First-principles data

compound & symmetry & case & method & result & lab value \\
\hline
triclinic titanium niobium oxide (TiNb$_2$O$_5$) & #1 & - & r2SCAN+U & density 5.47 g/cm³; energy above competing phases 35 meV/atom & - \\
CuIn4O3(OH)9 & P1 & - & r2SCAN+rVV10 & density 4.92 g/cm³; energy above competing phases 41 meV/atom; cohesive energy 4.04 eV/atom & - \\
triclinic gallium molybdenum oxide (GaMo$_3$O$_6$) & #2 & - & r²SCAN & density 6.25 g/cm³; energy above competing phases 68 meV/atom; cohesive energy 5.56 eV/atom; states at Fermi level 0.10 per eV per atom & - \\
ScV2Re3C4 & P63/mmc & - & r²SCAN & density 11.43 g/cm³; energy above competing phases 114 meV/atom; cohesive energy 6.92 eV/atom; states at Fermi level 0.36 per eV per atom & - \\
orthorhombic tungsten nickel carbide (W$_2$NiC$_2$) & #62 & - & r²SCAN & density 14.32 g/cm³; energy above competing phases 332 meV/atom; cohesive energy 6.97 eV/atom; states at Fermi level 0.38 per eV per atom & - \\
CdI2-type titanium(IV) telluride & - & - & optB86b-vdW & density 6.34 g/cm³; energy above competing phases -28 meV/atom; states at Fermi level 0.50 per eV per atom & density 6.34 g/cm³ (hexagonal) \\
monoclinic FeF$_4$ (iron(IV) fluoride) & #14 & - & r2SCAN+U & density 3.50 g/cm³; energy above competing phases 29 meV/atom & - \\
La2Fe3Sn5 & P-1 & - & r²SCAN & density 7.29 g/cm³; states at Fermi level 0.49 per eV per atom & - \\
KScTeS & R3m & - & r2SCAN+rVV10 & density 3.74 g/cm³; energy above competing phases 43 meV/atom; cohesive energy 4.39 eV/atom & - \\
PdRuO2 & P21/m & - & r²SCAN & density 8.48 g/cm³; energy above competing phases 167 meV/atom; cohesive energy 4.75 eV/atom; states at Fermi level 0.19 per eV per atom & - \\
orthorhombic Cs$_4$NaPbNS$_3$ & #63 & - & r²SCAN & density 4.22 g/cm³; energy above competing phases 306 meV/atom; cohesive energy 2.76 eV/atom; states at Fermi level 0.28 per eV per atom & - \\
orthorhombic Ti-Mn-Ir compound TiMn$_3$Ir$_4$ & #65 & - & SCAN & density 14.94 g/cm³; states at Fermi level 0.43 per eV per atom & - \\
berlinite (aluminium orthophosphate) & - & - & r²SCAN & density 2.61 g/cm³; energy above competing phases -80 meV/atom; cohesive energy 5.92 eV/atom & density 2.59 g/cm³ (hexagonal, 298 K) \\
Na2MnN2 & Ibam & - & r²SCAN & density 3.30 g/cm³; energy above competing phases -29 meV/atom; cohesive energy 3.37 eV/atom & - \\
tetragonal lanthanum scandium oxide (La$_2$ScO$_4$) & #139 & without spin polarization & r²SCAN & density 6.26 g/cm³; cohesive energy 6.80 eV/atom; states at Fermi level 0.214 per eV per atom & - \\
GdBi3O6 & P-1 & - & r2SCAN+rVV10 & density 9.21 g/cm³; energy above competing phases 44 meV/atom; cohesive energy 4.83 eV/atom & - \\
orthorhombic Mg$_3$SnP$_2$Se$_2$ & #26 & - & r2SCAN+rVV10 & density 3.37 g/cm³; energy above competing phases 17 meV/atom; cohesive energy 3.60 eV/atom & - \\
trigonal magnesium boride (Mg$_7$B) & #164 & - & r²SCAN & density 1.88 g/cm³; energy above competing phases 8 meV/atom; cohesive energy 2.30 eV/atom; states at Fermi level 0.30 per eV per atom & - \\
orthorhombic Sc-Au-Zn-Al compound Sc$_2$Au$_4$ZnAl & #51 & - & r²SCAN & density 11.05 g/cm³; energy above competing phases 2 meV/atom; cohesive energy 4.07 eV/atom; states at Fermi level 0.23 per eV per atom & - \\
rhombohedral Mg-Pd-Bi compound Mg$_3$Pd$_3$Bi$_4$ & #160 & without spin polarization & r2SCAN+rVV10 & density 8.63 g/cm³; cohesive energy 3.27 eV/atom; states at Fermi level 0.305 per eV per atom & - \\
rhombohedral TiCO$_3$ & #167 & - & r2SCAN+U+rVV10 & density 3.48 g/cm³; energy above competing phases 376 meV/atom & - \\
monoclinic Sr$_4$GaTi$_2$RuO$_{12}$ & #12 & - & r2SCAN+U & density 5.63 g/cm³ & - \\
monoclinic MoS$_3$ (molybdenum(VI) sulfide) & #5 & - & r2SCAN+rVV10 & density 3.88 g/cm³; energy above competing phases 23 meV/atom; cohesive energy 4.53 eV/atom & - \\
CaCoCrWSe6 & P-31c & - & r²SCAN & density 5.66 g/cm³; energy above competing phases 198 meV/atom; cohesive energy 4.09 eV/atom; states at Fermi level 0.36 per eV per atom & - \\
tetragonal cadmium aluminum antimonide (CdAl$_3$Sb$_5$) & #88 & - & r2SCAN+rVV10 & density 4.72 g/cm³; energy above competing phases 30 meV/atom; cohesive energy 3.10 eV/atom & - \\
GaHfBO5 & P-1 & - & r²SCAN & density 6.90 g/cm³; cohesive energy 6.51 eV/atom & - \\
monoclinic vanadium tungsten silicide (VWSi$_2$) & #10 & - & r²SCAN & density 8.83 g/cm³; energy above competing phases 49 meV/atom; cohesive energy 5.87 eV/atom; states at Fermi level 0.47 per eV per atom & - \\
hexagonal chromium iron beryllium germanide (Cr$_3$Fe$_3$BeGe$_2$) & #189 & - & r²SCAN & density 6.77 g/cm³; cohesive energy 3.94 eV/atom; states at Fermi level 0.592 per eV per atom & - \\
orthorhombic W-Ru compound WRu & #62 & without spin polarization & r²SCAN & density 15.99 g/cm³; cohesive energy 7.03 eV/atom; states at Fermi level 0.794 per eV per atom & - \\
triclinic AcBN$_2$ & #2 & - & r2SCAN+rVV10 & density 8.00 g/cm³; energy above competing phases -18 meV/atom; cohesive energy 6.49 eV/atom & - \\
Tm2BeSi3 & Fmmm & - & r²SCAN & density 6.97 g/cm³; energy above competing phases 12 meV/atom; states at Fermi level 0.19 per eV per atom & - \\
YMn2GeC & Cmcm, orthorhombic & - & r²SCAN & density 6.26 g/cm³; energy above competing phases 33 meV/atom; cohesive energy 4.87 eV/atom; states at Fermi level 0.46 per eV per atom & - \\